At the PBE0-D3(BJ) on r2SCAN+rVV10 geometries level, the reaction Si-O + H2O → Si-OH + H-O of one molecule with one Si-O bond in vitreous Na2Si2O5 (single site picked for low TS energy, d(Si–O) = 1.57 Å, attacked Si coordination 4 O, leaving O coordination 1 Si + 3 Na, angles to the bond at that O = 119°, 119°, 120°) (remark: a learned potential made the glass; the attacked bond doesn't fully break) shows a calculated gap of the cell at Γ (at the transition state) of 5.93 eV and a calculated gap of the cell at Γ (in the product) of 6.03 eV.
At the PBE0-D3(BJ) on r2SCAN+rVV10 geometries level, the reaction B-O + H2 → B-H + H-O of one molecule with one B-O bond in B- and P-doped silica glass with B:P:Si = 3:2:14 (simulated as Si28B6P4O75) (attack on B with 3 O ligands, at one bond of length 1.35 Å selected for a low TS, leaving O attached to 1 B and 1 Si at 134° relative to the bond) (remark: the glass is a bond-switching model; the highest of 2 saddles; the attacked bond doesn't fully break) shows a calculated gap of the cell at Γ (at the transition state) of 7.57 eV.
According to r2SCAN+rVV10, the reaction Si-C + CH3OH → Si-OCH3 + H-C of one molecule with one Si-C bond in hydrogenated amorphous silicon carbon nitride (SiCN:H) with 39 at.% H (model composition Si36N22C28H54) (attack on Si bonded to 1 N and 3 C, cleaving one 1.96 Å bond to C that carries 1 H and 3 Si, at 102°, 111° and 121° to that bond, site chosen for low TS energy) (remark: the glass is a bond-switching model) has a calculated gap of the cell at Γ (before the molecule comes) of 4.08 eV, a calculated gap of the cell at Γ (with the molecule beside it, before it reacts) of 4.09 eV, a calculated gap of the cell at Γ (at the transition state) of 4.06 eV and a calculated gap of the cell at Γ (in the product) of 4.11 eV.
According to PBE0-D3(BJ) on r2SCAN+rVV10 geometries, the reaction Si-N + HF → Si-F + H-N of one molecule with one Si-N bond in vitreous Si2N2O (for one typical Si–N bond of length 1.75 Å, Si bound to 1 O and 3 N, departing N bound to 3 Si, Si–N–Si angles of 87° and 134° to this bond) (remark: a learned potential made the glass) has a calculated gap of the cell at Γ (before the molecule comes) of 5.91 eV, a calculated gap of the cell at Γ (with the molecule beside it, before it reacts) of 5.92 eV and a calculated gap of the cell at Γ (in the product) of 6.00 eV.
At the PBE0-D3(BJ) on r2SCAN+rVV10 geometries level, the reaction Si-N + H2 → Si-H + H-N of one molecule with one Si-N bond in hydrogenated silicon-rich silicon nitride (SRN, a-SiN:H, H atomic fraction 13%) represented by Si52N56H16 (at one 1.79 Å bond picked as typical, with the attacked Si bonded to 1 H, 2 N and 1 Si, and the leaving N to 3 Si at angles of 108° and 115° to the bond) (remark: the glass is a bond-switching model) shows a calculated gap of the cell at Γ (before the molecule comes) of 4.08 eV, a calculated gap of the cell at Γ (with the molecule beside it, before it reacts) of 4.04 eV, a calculated gap of the cell at Γ (at the transition state) of 4.01 eV and a calculated gap of the cell at Γ (in the product) of 3.92 eV.
According to r2SCAN+rVV10, the reaction Si-C + H2 → Si-H + H-C of one molecule with one Si-C bond in amorphous SiC:H with a hydrogen content of 42 at.% (simulation cell Si40C44H60) (at one 2.1 Å bond picked for a low product, with the attacked Si bonded to 4 C, and the leaving C to 4 Si at angles of 98°, 109° and 128° to the bond) (remark: the glass is a bond-switching model) has a calculated gap of the cell at Γ (before the molecule comes) of 2.92 eV, a calculated gap of the cell at Γ (with the molecule beside it, before it reacts) of 2.94 eV, a calculated gap of the cell at Γ (at the transition state) of 2.27 eV and a calculated gap of the cell at Γ (in the product) of 2.94 eV.
At the PBE0-D3(BJ) on r2SCAN+rVV10 geometries level, the reaction Hf-O + NH3 → Hf-NH2 + H-O of one molecule with one Hf-O bond in vitreous HfO2 (at one 3.55 Å bond chosen for a low-lying TS, where the attacked Hf has 6 O neighbors and the leaving O has 3 Hf, at 85°, 95° and 126° to the bond) (remark: a learned potential made the glass; the attacked bond doesn't fully break) shows a calculated gap of the cell at Γ (at the transition state) of 6.44 eV and a calculated gap of the cell at Γ (in the product) of 6.38 eV.
According to PBE0-D3(BJ) on r2SCAN+rVV10 geometries, the reaction Si-O + NH3 → Si-NH2 + H-O of one molecule with one Si-O bond in PSG with a 1:8 P:Si atomic ratio (modeled as Si32P4O74) (at one 1.65 Å bond selected for a low transition-state energy, attacked Si coordinated by 4 O, leaving O by 1 P and 1 Si, Si–O–P angle 153°) (remark: the glass is a bond-switching model; the highest of 2 saddles) has a calculated gap of the cell at Γ (at the transition state) of 6.64 eV.
According to r2SCAN+rVV10, the reaction Zn-O + HF → Zn-F + H-O of one molecule with one Zn-O bond in vitreous InGaZnO4 (local environment of one typical 1.99 Å bond: 4 O around the attacked Zn, 3 Zn and 1 In around the departing O, with angles of 107°, 108° and 126° to the bond at the latter) (remark: a learned potential made the glass; the molecule falls apart with no barrier) has a calculated gap of the cell at Γ (in the product) of 1.38 eV.
According to PBE0-D3(BJ) on r2SCAN+rVV10 geometries, the reaction Hf-N + H2O → Hf-OH + H-N of one molecule with one Hf-N bond in vitreous Hf2Si2O5N2 (at one 2.17 Å bond picked as typical, with the attacked Hf bonded to 3 N and 5 O, and the leaving N to 1 Si and 3 Hf at angles of 90°, 109° and 125° to the bond) (remark: a learned potential made the glass; the attacked bond doesn't fully break) has a calculated gap of the cell at Γ (in the product) of 4.97 eV.
At the r2SCAN+rVV10 level, the reaction Zr-O + NH3 → Zr-NH2 + H-O of one molecule with one Zr-O bond in vitreous ZrO2 (for one representative 2.05 Å Zr–O bond, attacked Zr coordinated by 7 O, leaving O by 3 Zr, at 98° and 140° to the breaking bond) (remark: a learned potential made the glass) shows a calculated gap of the cell at Γ (before the molecule comes) of 4.07 eV and a calculated gap of the cell at Γ (with the molecule beside it, before it reacts) of 3.86 eV.
At the PBE0-D3(BJ) on r2SCAN+rVV10 geometries level, the reaction Si-O + H2O → Si-OH + H-O of one molecule with one Si-O bond in fluorosilicate glass (SiOF) with 7 atomic percent fluorine (model composition Si36F8O68) (attack on Si bonded to 1 F and 3 O, at one 1.62 Å bond chosen for a low-energy TS, the leaving O linking 2 Si at 135°) (remark: the glass is a bond-switching model) shows a calculated gap of the cell at Γ (before the molecule comes) of 8.41 eV, a calculated gap of the cell at Γ (with the molecule beside it, before it reacts) of 7.55 eV, a calculated gap of the cell at Γ (at the transition state) of 8.35 eV and a calculated gap of the cell at Γ (in the product) of 8.38 eV.